Computed values

A neutral carbon vacancy defect in TaNbCN (R3m) (28 atoms/cell) was studied in rev-vdW-DF2, where its N(E) within ~0.4 eV of EF equals 0.354 states/eV per atom.
Within PBE, a (001) slab of body-centered cubic Mo (t_film = 7.8 Å) (remark: doubtful: it includes the strain energy of another functional's geometry) is found to have a surface energy σ of 3.35 J m-2. As measured, Mo (Im-3m) has a mean surface energy of 1.96 J/m² (at melting point).
A (110) slab of zinc blende GaP (t_film = 3.8 Å) was studied in PBEsol, where its surface energy σ equals 0.70 J m-2. Measurements on the (110) surface of GaP (F-43m) find a surface energy of 0.94 J/m² ((110) face, fracture energy, fracture experiments).
A (11-20) slab of rhombohedral NaNbO₃ (R3c) (t_film = 8.1 Å) was studied in PBE, where its CBM depth below vacuum equals 4.33 eV.
Si substituting for N (site 3 of 3) in Sc5InN6 (P-3m1) (1 in 18) was studied in r2SCAN+rVV10 (remark: doubtful: it includes the strain energy of another functional's geometry), where its substitutional energy equals 7.38 eV.
ordered Sn₀.₅Ge₀.₅Se (P4/mmm) was studied in LDA, where its highest Gamma-point phonon wavenumber of the calculated cell equals 129.4 cm^-1.
The (001) surface of HfO2 (Pbca) (10.1 Å film) was studied in PBEsol, where its nearest-neighbor distance averaged over all atoms equals 2.046 Å, its slab thickness between the outermost nuclei equals 9.318 Å and its shortest nearest-neighbor distance equals 1.965 Å.
Within r²SCAN, ordered SnTe₀.₂₅S₀.₇₅ (Pm-3m) is found to have a mean atomic volume of 26.6 Å3/atom.
Rubidium substituting for barium in barium zirconium lead oxide Ba₂ZrPbO₆ (Fm-3m) (1 of 8 replaced) was studied in PBEsol, where its unit-cell parameter a equals 8.457 Å, its average nearest-neighbor distance at the 12-coordinate dopant site equals 3.074 Å and its per-atom volume change ΔV/V0 equals 0.313 %.
Within GLLB-SC, the lithium aluminum gallium oxide Li₃Al₂GaO₆ (C2/m) is found to have a calculated band-gap energy of 8.29 eV.
A (010) slab of HfSiO₄ (Cmmm) (t_film = 9.8 Å) was studied in LDA, where its calculated band-gap energy equals 0.83 eV. Measurements on bulk HfSiO4 (amorphous) find a band gap of 6.0 eV.
Nitrogen substituting for oxygen in indium aluminum oxide InAlO₃ (R-3) (1 of 24 replaced) was studied in r²SCAN, where its calculated width of the largest electronic gap close to EF equals 1.524 eV and its calculated HOMO-LUMO gap equals 1.524 eV.
A (010) slab of ordered NiGe₀.₅Si₀.₅ (Pmc2₁) (t_film = 5.6 Å) was studied in PBEsol, where its surface energy σ equals 2.21 J m-2.
Within PBEsol, a (11-20) slab of ordered FeNiAs₀.₅P₀.₅ (R-3m) (t_film = 7.4 Å) is found to have a calculated band-gap energy of 0.00 eV.
The (100) surface of NbAs (I41md) (3.4 Å film) was studied in PBE, where its E_vac − EF equals 4.91 eV.
Within r²SCAN, ordered W₀.₅Mo₀.₅O₃ (Pm) (remark: doubtful) is found to have a conduction-band effective mass of 0.86 m₀.
Niobium substituting for molybdenum (site 3 of 3) in tantalum molybdenum aluminum carbide Ta₃Mo₃Al₂C₄ (P3m1) (16.7% Nb doping) was studied in PBEsol, where its unit-cell parameter a equals 3.056 Å, its unit-cell parameter c equals 18.81 Å, its average nearest-neighbor distance at the 3-coordinate dopant site equals 2.179 Å and its per-atom volume change ΔV/V0 equals 0.732 %.
A sheet of Hf3ZrSe8 was studied in r²SCAN, where its E_vac − E_VBM equals 5.96 eV.
Within PBE, a (0001) slab of strontium chromium nitride Sr₃CrN₃ (P6₃/m) (t_film = 10.5 Å) (remark: doubtful) is found to have a surface energy σ of 0.61 J m-2.
Within LDA, the barium strontium bismuth antimonide Ba₂Sr₂BiSb (Imm2) is found to have a N(E) within ~0.4 eV of EF of 0.527 states/eV per atom, a mixing energy relative to Ba₄BiSb and Sr₄BiSb in the I4mm structure of 17.85 meV/atom and a highest Gamma-point phonon wavenumber of the calculated cell of 115.2 cm^-1.
The (11-20) surface of CuCrS2 (R3m) (6.9 Å film) was studied in PBEsol+U, where its magnetic moment per atom equals 0.75 μ_B/atom.
Ga₇P₄Sb₃ (R3) was studied in PBE, where its GH equals 39.91 GPa, its Hill Young's modulus EH equals 98.10 GPa, its C11 equals 119.3 GPa, its C12 equals 34.06 GPa, its C13 equals 27.10 GPa and its C33 equals 128.1 GPa.
Within PBE, a (100) slab of ordered CoGe₀.₅Si₀.₅ (P2₁) (t_film = 4.5 Å) is found to have an E_vac − EF of 4.52 eV.
Within RPBE, a (111) slab of face-centered cubic Cu (t_film = 16.8 Å) is found to have an E_vac − EF of 4.59 eV. In the lab, the (111) surface of Cu (Fm-3m) shows a work function of 4.94 eV (single crystal, (111) face, clean surface).
The (10-10) surface of TiAl (P-3m1) (5.1 Å film) was studied in PBE, where its nearest-neighbor distance averaged over all atoms equals 2.710 Å, its slab thickness between the outermost nuclei equals 3.191 Å and its shortest nearest-neighbor distance equals 2.704 Å.
The (001) surface of rock-salt YN (Fm-3m) (12.3 Å film) was studied in PBE, where its surface energy σ equals 0.99 J m-2.
Within PW91, the neutral lithium self-interstitial in ordered Na₀.₅Li₀.₅NbO₃ (R3) (40 atoms/cell) is found to have a net magnetic moment of the simulation cell (spin only) of 0.997 μ_B and a highest spin magnetic moment among all atomic sites of 0.384 μ_B.
Within r²SCAN, a (111) slab of iridium phosphide Ir₂P (slab thickness of about 10 Å) is found to have a N(E) within ~0.2 eV of EF of 0.306 states/eV per atom.
Within r²SCAN, the (100) surface of Zn6SeTe5 (C2) (19.1 Å film) is found to have a calculated minimum direct band gap of 2.002 eV.
Within PBEsol, a (100) slab of α-MgH₂ (P4₂/mnm) (t_film = 6.7 Å) is found to have a surface energy σ of 0.65 J m-2.
Tantalum substituting for titanium in 1T-TiS₂ (P-3m1) (1 of 9 replaced) was studied in PBE+D3(BJ), where its substitutional energy equals 0.61 eV.
Within PBE, the barium titanium niobium oxide Ba₃TiNb₂O₉ (P-3m1) is found to have a formation energy of -2.95 eV/atom.